Calculated properties

According to DFT (PBEsol), monoclinic MoWNi8 (space group P2/m) has an E_form of 0.15 eV atom⁻¹. According to PET-OMat-S (machine-learned potential), tetragonal ScZr4Cu (space group P4/mmm) has an E_form of -0.04 eV atom⁻¹. At the DFT (r2SCAN) level, orthorhombic Fe3PtNi2 (space group Pmma) (remark: doubtful: it includes the strain energy of another functional's geometry) shows an E_form of -0.17 eV atom⁻¹. At the hybrid DFT (HSE06) level, rhombohedral SnSb3 (space group R-3m) (remark: doubtful: it includes the strain energy of another functional's geometry) shows an E_form of 0.01 eV atom⁻¹. According to DFT (PBEsol), orthorhombic Ta4TiC5 (space group Immm) has an E_form of -0.75 eV atom⁻¹. According to optPBE-vdW, monoclinic La4AsPSe2 (space group C2) (remark: doubtful: it includes the strain energy of another functional's geometry) has an E_form of -1.90 eV atom⁻¹. According to DFT (PBEsol), monoclinic Mo2Sb3 (space group C2/m) has an E_form of -0.03 eV atom⁻¹. At the AM05 level, OsIn3 (space group P42/mnm) shows an E_form of 0.03 eV atom⁻¹. According to DFT (LDA), monoclinic Mo3PtSe2S2Te4 (space group Cm) (remark: doubtful: it includes the strain energy of another functional's geometry) has an E_form of -0.45 eV atom⁻¹. At the DFT (PBEsol) level, monoclinic Ta4MoVC6 (space group C2/m) shows an E_form of -0.51 eV atom⁻¹. According to DFT (r2SCAN), a 2D sheet of monoclinic MnCoO4 (space group C2/m) (1 layer) (remark: doubtful: it includes the strain energy of another functional's geometry) has an E_form of -1.45 eV atom⁻¹. According to DFT (LDA), cubic Rb3ScF6 (space group Fm-3m) has an E_form of -3.46 eV atom⁻¹. At the DFT (PBEsol) level, tetragonal YPdBC (space group P4/nmm) shows an E_form of -0.58 eV atom⁻¹. At the DFT (PBEsol) level, tetragonal Mg3Si2 (space group P43212) shows an E_form of -0.05 eV atom⁻¹. At the SevenNet-0 (machine-learned potential) level, a 2D sheet of alpha-Nb3Br8 (1 layer) (remark: doubtful: it includes the strain energy of another functional's geometry) shows an E_form of -1.05 eV atom⁻¹. At the hybrid DFT (HSE06) level, Hf5Nb4C6 (space group P1) (remark: doubtful: it includes the strain energy of another functional's geometry) shows an E_form of -0.82 eV atom⁻¹. At the hybrid DFT (HSE06) level, monoclinic Ta2Re5 (space group C2/m) shows an E_form of -0.15 eV atom⁻¹. According to DFT (PBEsol), Hf5C4N (space group C2/m) has an E_form of -1.22 eV atom⁻¹. At the WC level, orthorhombic Cd3HgTe4 (space group Amm2) (remark: doubtful: it includes the strain energy of another functional's geometry) shows an E_form of -0.26 eV atom⁻¹. At the DFT (r2SCAN) level, hexagonal La2RhAs2 (space group P63/mmc) shows an E_form of -1.47 eV atom⁻¹. According to WC, orthorhombic ScTiCo4Ga6 (space group Amm2) has an E_form of -0.39 eV atom⁻¹. At the LAK level, Pt2OCl2 (space group I41/amd) (remark: doubtful: it includes the strain energy of another functional's geometry) shows an E_form of -0.64 eV atom⁻¹. At the DFT (r2SCAN) level, tetragonal Ti5Fe4Rh (space group P4/mmm) (remark: doubtful) shows an E_form of -0.37 eV atom⁻¹. At the MACE-MPA-0 (machine-learned potential) level, trigonal Mn2Fe5Co (space group P3m1) shows an E_form of 0.06 eV atom⁻¹.